Simulation summary

Within WC, rock-salt SnSb in Fm-3m (-0.5% uniaxial strain along [001]) is found to have a density of states within about 0.2 eV of the Fermi level of 0.464 states/eV per atom and a mean Fermi velocity of 13.30 10⁵ m/s.
ZrTaGe2 in P4/mmm was studied in GGA-PBE, where its density of states within about 0.2 eV of the Fermi level equals 0.526 states/eV per atom and its mean Fermi velocity equals 4.515 10⁵ m/s.
Within GGA-PBEsol, SrCaCo2O5 in Pmmm (-1.6% biaxial strain in the (001) plane) is found to have a density of states within about 0.2 eV of the Fermi level of 0.634 states/eV per atom, a spin polarisation near the Fermi level of -86.90 %, a largest spin moment on one atom of 1.986 μB, an energy relative to the unstrained cell of 5.679 meV/atom and a mean in-plane stress, positive in tension of -5.010 GPa.
Na4Au3 in Cmmm was studied in revPBE, where its density of states within about 0.2 eV of the Fermi level equals 0.252 states/eV per atom.
MgScPtSi in P63mc (under uniaxial strain of -3% in the [1-100] direction) was studied in GGA-PBEsol, where its density of states within about 0.2 eV of the Fermi level equals 0.341 states/eV per atom, its energy relative to the unstrained cell equals 9.404 meV/atom and its uniaxial stress, positive in tension equals -5.754 GPa.
A nanosheet of RhO2 was studied in GGA-PBEsol, where its density of states within about 0.2 eV of the Fermi level equals 0.942 states/eV per atom.
Within GFN1-xTB (tight binding), LiTi3S6 in P-3m1 (+1% biaxial strain in the (0001) plane) (remark: doubtful: it relaxed to a cell whose proportions differ from the given one's by over 8%) is found to have a density of states within about 0.2 eV of the Fermi level of 1.176 states/eV per atom, an energy relative to the unstrained cell of 1.346 meV/atom and a mean in-plane stress, positive in tension of 1.130 GPa.
Within rev-vdW-DF2, PdCo3GeSi3 in Pm is found to have a density of states within about 0.2 eV of the Fermi level of 0.362 states/eV per atom.
CuPF4 in Cmmm (external pressure of 12 GPa) was studied in GGA-PBEsol, where its density of states within about 0.2 eV of the Fermi level equals 0.427 states/eV per atom, its spin polarisation near the Fermi level equals -66.81 % and its largest spin moment on one atom equals 0.206 μB.
Within GGA-PBEsol, AuAgSn8 in C222 (on the lattice of AuCuSn8) (remark: doubtful) is found to have a density of states within about 0.2 eV of the Fermi level of 0.445 states/eV per atom.
Within DFT-LDA, InLiO in P4/mmm (-0.8% isotropic strain within the (110) plane) is found to have a density of states within about 0.2 eV of the Fermi level of 0.148 states/eV per atom, an energy relative to the unstrained cell of 1.209 meV/atom and a mean in-plane stress, positive in tension of -1.594 GPa.
L12 Fe3Pd in Pm-3m was studied in GGA-PBEsol, where its density of states within about 0.2 eV of the Fermi level equals 1.073 states/eV per atom, its spin polarisation near the Fermi level equals -70.96 %, its shear modulus (Hill average) equals 39.96 GPa, its Young's modulus (Hill average) equals 111.8 GPa, its elastic constant C11 equals 202.9 GPa and its elastic constant C12 equals 174.6 GPa.
MoReS3Se in P3m1 (-1% isotropic strain within the (0001) plane) was studied in PBE+D3(BJ), where its density of states within about 0.2 eV of the Fermi level equals 0.362 states/eV per atom, its energy relative to the unstrained cell equals 2.028 meV/atom and its mean in-plane stress, positive in tension equals -1.934 GPa.
Within GGA-PBEsol, ordered GeZnSe0.5Te1.5 in P4/mmm (remark: doubtful) is found to have a density of states within about 0.2 eV of the Fermi level of 0.230 states/eV per atom.
SbAlP2 in R3m was studied in PBE+SOC (remark: doubtful), where its density of states within about 0.2 eV of the Fermi level equals 0.088 states/eV per atom.
Within GGA-PBEsol, B2 TiRu in Pm-3m is found to have a density of states within about 0.2 eV of the Fermi level of 0.262 states/eV per atom, a mean Fermi velocity of 6.906 10⁵ m/s, a Drude plasma energy (mean over directions) of 4.975 eV and a resistivity times mean free path, ρλ (mean over directions) of 14.51 10⁻¹⁶ Ω m².
Pt2GeSi in Pmn21 (at 5 GPa) was studied in TPSS, where its density of states within about 0.2 eV of the Fermi level equals 0.229 states/eV per atom.
Ge3Si2C3 in Pm was studied in PBE+D3, where its density of states within about 0.2 eV of the Fermi level equals 0.064 states/eV per atom.
Within DFT-LDA, ZnWO3 in R-3c is found to have a density of states within about 0.2 eV of the Fermi level of 0.442 states/eV per atom.
LaGa2 in P6/mmm (on the lattice of LaCu2) was studied in DFT-LDA, where its density of states within about 0.2 eV of the Fermi level equals 0.622 states/eV per atom and its mean Fermi velocity equals 4.254 10⁵ m/s.
MoReS4 in R3m (external pressure of 1.5 GPa) was studied in revTPSS, where its density of states within about 0.2 eV of the Fermi level equals 0.661 states/eV per atom.
Ti2CSi in R-3m (+1.6% biaxial strain in the (0001) plane) was studied in GGA-PBEsol, where its density of states within about 0.2 eV of the Fermi level equals 0.477 states/eV per atom, its mean Fermi velocity equals 4.068 10⁵ m/s, its energy relative to the unstrained cell equals 5.483 meV/atom and its mean in-plane stress, positive in tension equals 4.864 GPa.
ordered Ru2Ge0.5Si0.5 in P-6m2 was studied in AM05, where its density of states within about 0.2 eV of the Fermi level equals 1.411 states/eV per atom, its spin polarisation near the Fermi level equals -21.78 % and its largest spin moment on one atom equals 0.485 μB.
Within DFT-LDA, TiMoS2Te2 in P-6m2 is found to have a density of states within about 0.2 eV of the Fermi level of 0.656 states/eV per atom and a largest spin moment on one atom of 0.000 μB.